Computed values

According to r2SCAN, Sr2(AsO4)Br (space group Pbcm, orthorhombic) has an arsenic 4s occupation number per atom of 0.5, an occupied As 4s band centre relative to the VBM of -7.97 eV, an arsenic 4p occupation number per atom of 1.2, an occupied As 4p band centre relative to the VBM of -4.54 eV, an oxygen 2p occupation number per atom of 5.1 and an occupied O 2p band centre relative to the VBM of -2.23 eV.
At the r²SCAN+rVV10 level, NaMg2AlTe4 (space group Pmn21) shows an aluminum 3p occupation number per atom of 1.8, a tellurium 5s occupation number per atom of 1.8, an occupied Te 5s band centre relative to the VBM of -10.03 eV, a tellurium 5p occupation number per atom of 5.0 and an occupied Te 5p band centre relative to the VBM of -1.40 eV.
At the r2SCAN level, Ba8RhPtAu2 (space group P2/m) shows a gold 5d occupation number per atom of 9.9 and an Au 5d-band center vs. EF (occupied states) of -4.84 eV.
According to r2SCAN, gamma-anhydrous sodium tetraborate (space group P-1, triclinic) has a boron 2p occupation number per atom of 1.1, an occupied B 2p band centre relative to the VBM of -5.35 eV, an oxygen 2p occupation number per atom of 5.0 and an occupied O 2p band centre relative to the VBM of -3.15 eV.
At the r2SCAN level, LiMgTl (space group P63/mmc) shows a thallium 6s occupation number per atom of 1.7, a Tl 6s-band center vs. EF (occupied states) of -6.77 eV, a thallium 6p occupation number per atom of 3.1 and a Tl 6p-band center vs. EF (occupied states) of -2.04 eV.
According to r²SCAN+rVV10, Sr2Au2BiSb (space group P-6m2, hexagonal) has an antimony 5s occupation number per atom of 1.7, a Sb 5s-band center vs. EF (occupied states) of -10.05 eV, an antimony 5p occupation number per atom of 4.4 and a Sb 5p-band center vs. EF (occupied states) of -3.10 eV.
According to r²SCAN+rVV10, C6H16CaN14O10 (space group P-1, triclinic) has a hydrogen 1s occupation number per atom of 0.4 and an occupied H 1s band centre relative to the VBM of -6.75 eV.
According to r2SCAN, LaMg5Ag4 (space group P4/mmm, tetragonal) has a lanthanum 5d occupation number per atom of 2.8, a La 5d-band center vs. EF (occupied states) of -1.17 eV, a lanthanum 4f occupation number per atom of 0.1, a La 4f-band center vs. EF (occupied states) of -0.65 eV, a silver 4d occupation number per atom of 9.9 and an Ag 4d-band center vs. EF (occupied states) of -5.33 eV.
According to r2SCAN, NbRe (space group Pm-3m) has a niobium 4d occupation number per atom of 4.1, a Nb 4d-band center vs. EF (occupied states) of -3.12 eV, a rhenium 5d occupation number per atom of 5.9 and a Re 5d-band center vs. EF (occupied states) of -2.87 eV.
According to r2SCAN, Cs2KNaSn4 (space group Cmcm, orthorhombic) has a cesium 5p occupation number per atom of 6.0, an occupied Cs 5p band centre relative to the VBM of -9.92 eV, a potassium 3p occupation number per atom of 6.0, an occupied K 3p band centre relative to the VBM of -15.55 eV, a tin 5s occupation number per atom of 1.6 and an occupied Sn 5s band centre relative to the VBM of -6.18 eV.
According to r²SCAN+rVV10, Sr2AcPaSb4 (space group P2/m, monoclinic) has an antimony 5s occupation number per atom of 1.6, an occupied Sb 5s band centre relative to the VBM of -8.41 eV, an antimony 5p occupation number per atom of 4.0 and an occupied Sb 5p band centre relative to the VBM of -1.57 eV.
According to r2SCAN, Pd3S (space group I-4, tetragonal) has a palladium 4d occupation number per atom of 9.3, a Pd 4d-band center vs. EF (occupied states) of -2.78 eV, a sulfur 3p occupation number per atom of 4.3 and a S 3p-band center vs. EF (occupied states) of -6.13 eV.
According to r2SCAN, IrCu3 (space group R-3m, rhombohedral) has an iridium 5d occupation number per atom of 8.0, an Ir 5d-band center vs. EF (occupied states) of -3.44 eV, a copper 3d occupation number per atom of 9.8 and a Cu 3d-band center vs. EF (occupied states) of -2.83 eV.
At the r2SCAN level, Ca2Au2In3Ga (space group Cm, monoclinic) shows a gallium 4s occupation number per atom of 1.3, a Ga 4s-band center vs. EF (occupied states) of -6.39 eV, a gallium 4p occupation number per atom of 2.6 and a Ga 4p-band center vs. EF (occupied states) of -2.94 eV.
At the r2SCAN level, BaCu4As2 (space group R-3m, rhombohedral) shows an arsenic 4p occupation number per atom of 4.4 and an As 4p-band center vs. EF (occupied states) of -3.65 eV.
According to r2SCAN, SrGa2(P2O7)2 (space group P-1, triclinic) has an oxygen 2p occupation number per atom of 5.0 and an occupied O 2p band centre relative to the VBM of -2.78 eV.